SrB2C2 in I4/mcm
functional: PET-MAD-S 1.6 (machine-learned potential)
incompressibility: 134 GPa

Hf2TiIr9 in P-3m1
functional: GGA-PBEsol
electronic DOS in a window of about ±0.4 eV centered on the Fermi energy: 0.700 states/eV per atom
arithmetic mean of the Voigt and Reuss shear moduli: 168.0 GPa
polycrystalline Young's modulus (Hill): 428.2 GPa
highest phonon frequency at q = 0 for the cell used in the calculation: 243.4 cm-1
E_mix (ref. TiIr3 and HfIr3, both Pm-3m): 8.935 meV per atom
Poisson's ratio (Voigt–Reuss–Hill average): 0.274